Computed values

compound	space group	functional	electron effective mass [m_0]
RbSbB$_2$O$_6$	Cc	r2SCAN	0.63
Tl$_3$CrSb$_2$Se$_6$	C2/m	r2SCAN+rVV10	0.39
KTl$_3$In$_2$Br$_6$	C2/m	r2SCAN+rVV10	0.39
CaMoSiO5	C2/c	r2SCAN+U	2.00
LiCa$_3$P$_2$H	Pnma	r2SCAN	1.20
Sc$_2$SeO$_6$	P321	r2SCAN	1.00
Rb2CdThS4	P2/m	r2SCAN+rVV10	0.81
K$_3$YPu$_2$S$_6$	C2/m	r2SCAN+rVV10	39.00
RbDy$_2$Cl$_7$	Pnma	r2SCAN+rVV10	1.40
Na$_2$Co(SeO$_4$)$_2$·2H$_2$O	P$\bar{1}$	r2SCAN+U	0.60
Tl$_5$InO$_4$	C2/m	r2SCAN+rVV10	0.33
CaAg$_2$CoF$_6$	P2$_1$/c	r2SCAN+U	0.52
K2MnZr2S6	C2/m	r2SCAN+rVV10	1.10
K$_2$MnBr$_2$F$_2$	I4/mmm	r2SCAN+U	0.45
Cu$_2$HgGeTe$_2$Se$_2$	C2	HSE06 with spin–orbit coupling	0.07
LaFeIrO$_6$	P312	r2SCAN+U	1.10